Simulation summary

Q: What does r²SCAN give for an O atom (bonded to 4 In; 3.21 Å from the defect) at interstitial H (charge +1; as a hydroxyl; nearest metals In at 2.8 Å, Ga at 2.9 Å, In at 2.9 Å, In at 3.1 Å and In at 3.1 Å) in a-InGaO (In:Ga = 3:1) (remark: not checked against measurements; a learned potential made the glass; includes a lasting rearrangement of the glass; without the cell's charged background, about 0.2 eV higher per unit of positive charge; with the core hole its sign may differ)?
A: The initial-state contribution to the O 1s binding energy shift from the average over O atoms in the defect-free film is 0.94 eV and the initial-state O 1s core-level shift (CLS) from the same atom's binding energy in the pristine structure is 0.34 eV.

Task: estimate the r²SCAN result for an O atom (bonded to 1 Ga and 2 Zn; 2.43 Å from the defect) at interstitial H (charge +1; as a hydroxyl; nearest metals Ga at 2.6 Å, In at 2.8 Å, Ga at 2.9 Å, Zn at 3.0 Å and Zn at 3.4 Å) in a-InGaZnO4 (low density, 4.75 g/cc) (remark: not checked against measurements; a learned potential made the glass; without the cell's charged background, about 0.2 eV higher per unit of positive charge; with the core hole its sign may differ).
Answer: initial-state contribution to the O 1s binding energy shift from the average over O atoms in the defect-free film -0.10 eV and initial-state O 1s core-level shift (CLS) from the same atom's binding energy in the pristine structure 0.22 eV

Task: estimate the r²SCAN result for an O atom (bonded to 2 In and 1 Ga; 3.27 Å from the defect) at an O vacancy holding two H (charge +2; as one H on metal and a hydroxyl; the missing O was bonded to 3 In; nearest metals In at 2.1 Å, In at 2.5 Å, Zn at 2.8 Å, In at 2.9 Å and Zn at 3.4 Å) in amorphous In-Ga-Zn oxide (In:Ga:Zn = 4:2:3) (remark: not checked against measurements; a learned potential made the glass; without the cell's charged background, about 0.2 eV higher per unit of positive charge; with the core hole its sign may differ).
Answer: initial-state contribution to the O 1s binding energy shift from the average over O atoms in the defect-free film 0.37 eV and initial-state O 1s core-level shift (CLS) from the same atom's binding energy in the pristine structure 0.00 eV

Task: estimate the r²SCAN result for an O atom (bonded to 2 In and 1 Ga; 3.37 Å from the defect) at interstitial H (charge +1; as a hydroxyl; nearest metals Zn at 2.5 Å, In at 2.7 Å, Zn at 2.8 Å, Ga at 3.0 Å and Zn at 3.0 Å) in amorphous In-Ga-Zn-O (In:Ga:Zn = 1:3:2) (remark: not checked against measurements; a learned potential made the glass; without the cell's charged background, about 0.2 eV higher per unit of positive charge; with the core hole its sign may differ).
Answer: initial-state contribution to the O 1s binding energy shift from the average over O atoms in the defect-free film -0.18 eV and initial-state O 1s core-level shift (CLS) from the same atom's binding energy in the pristine structure 0.26 eV

Task: estimate the r²SCAN result for an O atom (bonded to 2 In, 1 Ga and 1 Zn; 2.82 Å from the defect) at an O vacancy holding one H (charge +1; as H on metal; the missing O was bonded to 1 In, 1 Ga and 1 Zn; nearest metals Ga at 1.6 Å, In at 2.1 Å, Zn at 2.4 Å, Zn at 3.2 Å and Zn at 3.3 Å) in amorphous In-Ga-Zn-O (In:Ga:Zn = 1:1:2) (remark: not checked against measurements; a learned potential made the glass; without the cell's charged background, about 0.2 eV higher per unit of positive charge; with the core hole its sign may differ).
Answer: initial-state contribution to the O 1s binding energy shift from the average over O atoms in the defect-free film 0.43 eV and initial-state O 1s core-level shift (CLS) from the same atom's binding energy in the pristine structure 0.17 eV

Task: estimate the r²SCAN result for an O atom (bonded to 3 In; to 3 In and 1 Zn without the defect; 2.15 Å from the defect) at an O vacancy holding one H (charge -1; as H on metal; the missing O was bonded to 3 In and 1 Zn; nearest metals In at 1.7 Å, In at 2.0 Å, In at 2.3 Å, In at 3.5 Å and In at 3.9 Å) in amorphous In-Ga-Zn-O (In:Ga:Zn = 10:1:1) (remark: not checked against measurements; a learned potential made the glass; it may ionize in a larger cell; metals trap two of the electrons, and in HSE06 such forms are almost never as stable as charge +1; without the cell's charged background, about 0.2 eV higher per unit of positive charge; with the core hole its sign may differ).
Answer: initial-state contribution to the O 1s binding energy shift from the average over O atoms in the defect-free film 0.02 eV and initial-state O 1s core-level shift (CLS) from the same atom's binding energy in the pristine structure -0.15 eV

Task: estimate the r²SCAN result for an O atom (bonded to 1 In and 3 Zn; 2.71 Å from the defect) at interstitial H (charge -1; as H on metal; nearest metals Zn at 1.8 Å, In at 1.9 Å, Zn at 2.0 Å, Zn at 3.0 Å and In at 3.1 Å) in a-InZnO (In:Zn = 1:1) (remark: not checked against measurements; a learned potential made the glass; it may ionize in a larger cell; usually not the lowest form at this charge; without the cell's charged background, about 0.2 eV higher per unit of positive charge; with the core hole its sign may differ).
Answer: initial-state contribution to the O 1s binding energy shift from the average over O atoms in the defect-free film -0.18 eV and initial-state O 1s core-level shift (CLS) from the same atom's binding energy in the pristine structure -0.22 eV

Task: estimate the r²SCAN result for an O atom (bonded to 3 In and 1 Ga; 3.06 Å from the defect) at interstitial H (charge -1; as a hydroxyl; nearest metals Ga at 2.4 Å, In at 2.4 Å, Zn at 2.5 Å, Zn at 2.7 Å and In at 3.1 Å) in amorphous In-Ga-Zn-O (In:Ga:Zn = 2:2:1) (remark: not checked against measurements; a learned potential made the glass; metals trap two of the electrons, and in HSE06 such forms are almost never as stable as charge +1; includes a lasting rearrangement of the glass; without the cell's charged background, about 0.2 eV higher per unit of positive charge; with the core hole its sign may differ).
Answer: initial-state contribution to the O 1s binding energy shift from the average over O atoms in the defect-free film 0.19 eV and initial-state O 1s core-level shift (CLS) from the same atom's binding energy in the pristine structure 0.00 eV

Task: estimate the r²SCAN result for an O atom (bonded to 1 In and 3 Zn; 3.49 Å from the defect) at an O vacancy (charge +2; the missing O was bonded to 2 In and 2 Zn; nearest metals Zn at 1.8 Å, Zn at 2.4 Å, In at 2.6 Å, Zn at 2.6 Å and In at 2.7 Å) in a-InZnO (In:Zn = 1:3) (remark: not checked against measurements; a learned potential made the glass; without the cell's charged background, about 0.2 eV higher per unit of positive charge; with the core hole its sign may differ).
Answer: initial-state contribution to the O 1s binding energy shift from the average over O atoms in the defect-free film 0.07 eV and initial-state O 1s core-level shift (CLS) from the same atom's binding energy in the pristine structure 0.17 eV

Task: estimate the r²SCAN result for an O atom (bonded to 2 In and 1 Ga; 3.56 Å from the defect) at interstitial H (charge +1; as a hydroxyl; nearest metals In at 2.6 Å, Ga at 2.6 Å, In at 2.8 Å, In at 3.1 Å and In at 3.1 Å) in amorphous In-Ga-Zn-O (In:Ga:Zn = 3:2:1) (remark: not checked against measurements; a learned potential made the glass; includes a lasting rearrangement of the glass; without the cell's charged background, about 0.2 eV higher per unit of positive charge; with the core hole its sign may differ).
Answer: initial-state contribution to the O 1s binding energy shift from the average over O atoms in the defect-free film 0.11 eV and initial-state O 1s core-level shift (CLS) from the same atom's binding energy in the pristine structure -0.02 eV

Q: What does r²SCAN give for an O atom (bonded to 2 In and 1 Ga; 3.55 Å from the defect) at interstitial H (charge +1; as a hydroxyl; nearest metals In at 2.6 Å, Ga at 2.8 Å, In at 2.8 Å, Ga at 3.0 Å and Ga at 3.0 Å) in a-InGaO (In:Ga = 1:1) (remark: not checked against measurements; a learned potential made the glass; without the cell's charged background, about 0.2 eV higher per unit of positive charge; with the core hole its sign may differ)?
A: The initial-state contribution to the O 1s binding energy shift from the average over O atoms in the defect-free film is -0.04 eV and the initial-state O 1s core-level shift (CLS) from the same atom's binding energy in the pristine structure is -0.01 eV.

Task: estimate the r²SCAN result for an O atom (bonded to 4 Zn; 3.48 Å from the defect) at interstitial H (charge +1; as a hydroxyl; nearest metals Zn at 2.4 Å, Zn at 2.4 Å, Zn at 2.4 Å, Zn at 2.5 Å and Zn at 2.5 Å) in amorphous In-Zn oxide (In:Zn = 1:5) (remark: not checked against measurements; a learned potential made the glass; without the cell's charged background, about 0.2 eV higher per unit of positive charge; with the core hole its sign may differ).
Answer: initial-state contribution to the O 1s binding energy shift from the average over O atoms in the defect-free film 0.05 eV and initial-state O 1s core-level shift (CLS) from the same atom's binding energy in the pristine structure -0.02 eV

Q: What does r²SCAN give for an O atom (bonded to 1 In and 2 Ga; 2.90 Å from the defect) at an O vacancy holding one H (charge +1; as H on metal; the missing O was bonded to 2 In, 1 Ga and 1 Zn; nearest metals Ga at 2.0 Å, In at 2.3 Å, In at 2.5 Å, Zn at 2.5 Å and In at 3.4 Å) in amorphous In-Ga-Zn-O (In:Ga:Zn = 5:1:3) (remark: not checked against measurements; a learned potential made the glass; without the cell's charged background, about 0.2 eV higher per unit of positive charge; with the core hole its sign may differ)?
A: The initial-state contribution to the O 1s binding energy shift from the average over O atoms in the defect-free film is 0.40 eV and the initial-state O 1s core-level shift (CLS) from the same atom's binding energy in the pristine structure is -0.13 eV.

Task: estimate the r²SCAN result for an O atom (bonded to 1 Ga and 2 Zn; 1.91 Å from the defect) at interstitial H (charge -1; as a hydroxyl; nearest metals Ga at 2.5 Å, Ga at 2.5 Å, Zn at 2.5 Å, Zn at 2.6 Å and Zn at 2.8 Å) in a-GaZnO (Ga:Zn = 1:1) (remark: not checked against measurements; a learned potential made the glass; metals trap two of the electrons, and in HSE06 such forms are almost never as stable as charge +1; without the cell's charged background, about 0.2 eV higher per unit of positive charge; with the core hole its sign may differ).
Answer: initial-state contribution to the O 1s binding energy shift from the average over O atoms in the defect-free film -0.22 eV and initial-state O 1s core-level shift (CLS) from the same atom's binding energy in the pristine structure 0.09 eV

Q: What does r²SCAN give for an O atom (neighbours Ga at 1.81 Å (which has 4 O), Ga at 1.92 Å (5 O), In at 2.19 Å (6 O); 1.67 Å from the defect) at an O vacancy (charge +2; the missing O was bonded to 3 Ga; nearest metals Ga at 2.0 Å, Ga at 2.1 Å, Ga at 2.2 Å, Zn at 2.7 Å and Zn at 3.1 Å) in amorphous In-Ga-Zn-O (In:Ga:Zn = 1:2:1) (remark: not checked against measurements; a learned potential made the glass; without the cell's charged background, about 0.2 eV higher per unit of positive charge; with the core hole its sign may differ)?
A: The initial-state contribution to the O 1s binding energy shift from the average over O atoms in the defect-free film is 0.27 eV and the initial-state O 1s core-level shift (CLS) from the same atom's binding energy in the pristine structure is 0.52 eV.

Task: estimate the r²SCAN result for an O atom (bonded to 2 In, 1 Ga and 1 Zn; 3.10 Å from the defect) at an O vacancy (charge +2; the missing O was bonded to 1 In and 2 Zn; nearest metals Zn at 2.2 Å, In at 2.6 Å, Zn at 2.9 Å, Zn at 3.2 Å and In at 3.2 Å) in amorphous In-Ga-Zn-O (In:Ga:Zn = 3:1:2) (remark: not checked against measurements; a learned potential made the glass; without the cell's charged background, about 0.2 eV higher per unit of positive charge; with the core hole its sign may differ).
Answer: initial-state contribution to the O 1s binding energy shift from the average over O atoms in the defect-free film 0.82 eV and initial-state O 1s core-level shift (CLS) from the same atom's binding energy in the pristine structure 0.29 eV

Task: estimate the r²SCAN result for an O atom (of a hydroxyl; neighbours Zn at 1.96 Å (which has 4 O), In at 2.20 Å (4 O), In at 2.23 Å (6 O); H at 0.992 Å; 0.99 Å from the defect) at interstitial H (charge -1; as a hydroxyl; nearest metals Zn at 2.5 Å, Ga at 2.6 Å, In at 2.8 Å, In at 2.9 Å and In at 3.0 Å) in amorphous In-Ga-Zn oxide (In:Ga:Zn = 2:3:1) (remark: not checked against measurements; a learned potential made the glass; metals trap two of the electrons, and in HSE06 such forms are almost never as stable as charge +1; includes a lasting rearrangement of the glass; without the cell's charged background, about 0.2 eV higher per unit of positive charge; with the core hole its sign may differ).
Answer: initial-state contribution to the O 1s binding energy shift from the average over O atoms in the defect-free film -0.15 eV and initial-state O 1s core-level shift (CLS) from the same atom's binding energy in the pristine structure 0.31 eV

Task: estimate the r²SCAN result for an O atom (bonded to 1 In and 2 Ga; 3.52 Å from the defect) at interstitial H (charge +1; as a hydroxyl; nearest metals Ga at 2.5 Å, Ga at 2.6 Å, Ga at 2.6 Å, In at 2.8 Å and In at 2.9 Å) in amorphous In-Ga oxide (In:Ga = 2:1) (remark: not checked against measurements; a learned potential made the glass; without the cell's charged background, about 0.2 eV higher per unit of positive charge; with the core hole its sign may differ).
Answer: initial-state contribution to the O 1s binding energy shift from the average over O atoms in the defect-free film 0.10 eV and initial-state O 1s core-level shift (CLS) from the same atom's binding energy in the pristine structure 0.10 eV

Q: What does r²SCAN give for an O atom (bonded to 1 Ga and 2 Zn; 3.76 Å from the defect) at interstitial H (charge -1; as a hydroxyl; nearest metals Zn at 2.2 Å, Ga at 2.3 Å, Zn at 2.5 Å, Zn at 2.6 Å and Zn at 2.7 Å) in amorphous Ga-Zn oxide (Ga:Zn = 1:5) (remark: not checked against measurements; a learned potential made the glass; metals trap two of the electrons, and in HSE06 such forms are almost never as stable as charge +1; includes a lasting rearrangement of the glass; without the cell's charged background, about 0.2 eV higher per unit of positive charge; with the core hole its sign may differ)?
A: The initial-state contribution to the O 1s binding energy shift from the average over O atoms in the defect-free film is -0.61 eV and the initial-state O 1s core-level shift (CLS) from the same atom's binding energy in the pristine structure is -0.41 eV.

Q: What does r²SCAN give for an O atom (bonded to 2 Ga and 1 Zn; 2.90 Å from the defect) at an O vacancy holding two H (charge +2; as one H on metal and a hydroxyl; the missing O was bonded to 1 In, 1 Ga and 2 Zn; nearest metals Zn at 1.8 Å, Zn at 2.0 Å, Ga at 2.2 Å, In at 2.9 Å and Zn at 3.3 Å) in amorphous In-Ga-Zn oxide (In:Ga:Zn = 2:1:2) (remark: not checked against measurements; a learned potential made the glass; without the cell's charged background, about 0.2 eV higher per unit of positive charge; with the core hole its sign may differ)?
A: The initial-state contribution to the O 1s binding energy shift from the average over O atoms in the defect-free film is 0.51 eV and the initial-state O 1s core-level shift (CLS) from the same atom's binding energy in the pristine structure is 0.10 eV.

Task: estimate the r²SCAN result for an O atom (bonded to 1 Ga and 2 Zn; to 1 In, 1 Ga and 2 Zn without the defect; 2.91 Å from the defect) at interstitial H (charge -1; as H on metal; nearest metals In at 1.8 Å, In at 2.0 Å, Zn at 3.0 Å, Zn at 3.0 Å and Zn at 3.2 Å) in amorphous In-Ga-Zn oxide (In:Ga:Zn = 1:1:4) (remark: not checked against measurements; a learned potential made the glass; usually not the lowest form at this charge; includes a lasting rearrangement of the glass; without the cell's charged background, about 0.2 eV higher per unit of positive charge; with the core hole its sign may differ).
Answer: initial-state contribution to the O 1s binding energy shift from the average over O atoms in the defect-free film 0.32 eV and initial-state O 1s core-level shift (CLS) from the same atom's binding energy in the pristine structure -0.07 eV

Q: What does r²SCAN give for an O atom (bonded to 3 In and 1 Zn; 3.77 Å from the defect) at an O vacancy (charge +2; the missing O was bonded to 3 In; nearest metals In at 2.2 Å, In at 2.2 Å, In at 2.7 Å, In at 3.4 Å and In at 3.6 Å) in amorphous In-Ga-Zn-O (In:Ga:Zn = 3:1:1) (remark: not checked against measurements; a learned potential made the glass; includes a lasting rearrangement of the glass; without the cell's charged background, about 0.2 eV higher per unit of positive charge; with the core hole its sign may differ)?
A: The initial-state contribution to the O 1s binding energy shift from the average over O atoms in the defect-free film is 0.37 eV and the initial-state O 1s core-level shift (CLS) from the same atom's binding energy in the pristine structure is 0.31 eV.

Q: What does r²SCAN give for an O atom (bonded to 2 Ga; 2.81 Å from the defect) at an O vacancy (charge 0; the missing O was bonded to 3 Ga; nearest metals Ga at 1.6 Å, Ga at 1.7 Å, Ga at 2.4 Å, Ga at 2.8 Å and Zn at 3.1 Å) in a-GaZnO (Ga:Zn = 2:1) (remark: not checked against measurements; a learned potential made the glass; includes a lasting rearrangement of the glass; with the core hole its sign may differ)?
A: The initial-state contribution to the O 1s binding energy shift from the average over O atoms in the defect-free film is -0.40 eV and the initial-state O 1s core-level shift (CLS) from the same atom's binding energy in the pristine structure is -0.14 eV.

Q: What does r²SCAN give for an O atom (bonded to 4 In; to 3 In without the defect; 3.81 Å from the defect) at an O vacancy (charge +2; the missing O was bonded to 4 In; nearest metals In at 2.0 Å, In at 2.1 Å, In at 2.3 Å, In at 2.6 Å and In at 3.4 Å) in a-InZnO (In:Zn = 2:1) (remark: not checked against measurements; a learned potential made the glass; without the cell's charged background, about 0.2 eV higher per unit of positive charge; with the core hole its sign may differ)?
A: The initial-state contribution to the O 1s binding energy shift from the average over O atoms in the defect-free film is -0.10 eV and the initial-state O 1s core-level shift (CLS) from the same atom's binding energy in the pristine structure is 0.36 eV.

Q: What does r²SCAN give for an O atom (bonded to 3 In; 3.48 Å from the defect) at an O vacancy holding one H (charge +1; as H on metal; the missing O was bonded to 3 In; nearest metals In at 2.1 Å, In at 2.3 Å, In at 3.1 Å, In at 3.7 Å and In at 3.9 Å) in amorphous form of In2O3 (remark: not checked against measurements; a learned potential made the glass; includes a lasting rearrangement of the glass; without the cell's charged background, about 0.2 eV higher per unit of positive charge; with the core hole its sign may differ)?
A: The initial-state contribution to the O 1s binding energy shift from the average over O atoms in the defect-free film is 0.66 eV and the initial-state O 1s core-level shift (CLS) from the same atom's binding energy in the pristine structure is -0.11 eV.

Q: What does r²SCAN give for an O atom (bonded to 1 Ga and 2 Zn; 3.21 Å from the defect) at interstitial H (charge +1; as a hydroxyl; nearest metals Zn at 2.4 Å, Zn at 2.5 Å, Zn at 2.5 Å, Zn at 2.6 Å and Ga at 2.8 Å) in amorphous In-Ga-Zn oxide (In:Ga:Zn = 1:3:6) (remark: not checked against measurements; a learned potential made the glass; without the cell's charged background, about 0.2 eV higher per unit of positive charge; with the core hole its sign may differ)?
A: The initial-state contribution to the O 1s binding energy shift from the average over O atoms in the defect-free film is -0.13 eV and the initial-state O 1s core-level shift (CLS) from the same atom's binding energy in the pristine structure is 0.12 eV.

Task: estimate the r²SCAN result for an O atom (neighbours In at 2.14 Å (which has 6 O), In at 2.21 Å (5 O), In at 2.27 Å (5 O), In at 2.36 Å (5 O); 1.92 Å from the defect) at an O vacancy (charge +2; the missing O was bonded to 2 In and 1 Zn; nearest metals In at 1.9 Å, Zn at 2.0 Å, In at 2.2 Å, In at 3.0 Å and In at 3.2 Å) in amorphous In-Zn oxide (In:Zn = 5:1) (remark: not checked against measurements; a learned potential made the glass; the structure isn't a minimum in HSE06; without the cell's charged background, about 0.2 eV higher per unit of positive charge; with the core hole its sign may differ).
Answer: initial-state contribution to the O 1s binding energy shift from the average over O atoms in the defect-free film 0.57 eV and initial-state O 1s core-level shift (CLS) from the same atom's binding energy in the pristine structure 0.52 eV

Task: estimate the r²SCAN result for an O atom (bonded to 3 Ga; 3.96 Å from the defect) at interstitial H (charge +1; as a hydroxyl; nearest metals Ga at 2.4 Å, Ga at 2.5 Å, Ga at 2.6 Å, Ga at 2.6 Å and Ga at 2.7 Å) in amorphous form of Ga2O3 (remark: not checked against measurements; a learned potential made the glass; without the cell's charged background, about 0.2 eV higher per unit of positive charge; with the core hole its sign may differ).
Answer: initial-state contribution to the O 1s binding energy shift from the average over O atoms in the defect-free film 0.12 eV and initial-state O 1s core-level shift (CLS) from the same atom's binding energy in the pristine structure 0.02 eV

Q: What does r²SCAN give for an O atom (bonded to 3 Zn; to 4 Zn without the defect; 2.41 Å from the defect) at an O vacancy holding one H (charge +1; as H on metal; the missing O was bonded to 2 Ga and 1 Zn; nearest metals Ga at 1.7 Å, Zn at 2.9 Å, Ga at 3.0 Å, Zn at 3.4 Å and Zn at 3.4 Å) in amorphous Ga-Zn oxide (Ga:Zn = 1:2) (remark: not checked against measurements; a learned potential made the glass; without the cell's charged background, about 0.2 eV higher per unit of positive charge; with the core hole its sign may differ)?
A: The initial-state contribution to the O 1s binding energy shift from the average over O atoms in the defect-free film is 0.17 eV and the initial-state O 1s core-level shift (CLS) from the same atom's binding energy in the pristine structure is 0.13 eV.

Q: What does r²SCAN give for an O atom (bonded to 2 In and 1 Ga; to 2 In, 1 Ga and 1 Zn without the defect; 3.08 Å from the defect) at interstitial H (charge -1; as a hydroxyl; nearest metals Ga at 2.4 Å, In at 2.7 Å, In at 2.9 Å, Zn at 2.9 Å and In at 3.1 Å) in amorphous In-Ga-Zn-O (In:Ga:Zn = 2:1:1) (remark: not checked against measurements; a learned potential made the glass; the structure isn't a minimum in HSE06; it may ionize in a larger cell; metals trap two of the electrons, and in HSE06 such forms are almost never as stable as charge +1; includes a lasting rearrangement of the glass; without the cell's charged background, about 0.2 eV higher per unit of positive charge; with the core hole its sign may differ)?
A: The initial-state contribution to the O 1s binding energy shift from the average over O atoms in the defect-free film is -0.45 eV and the initial-state O 1s core-level shift (CLS) from the same atom's binding energy in the pristine structure is -0.66 eV.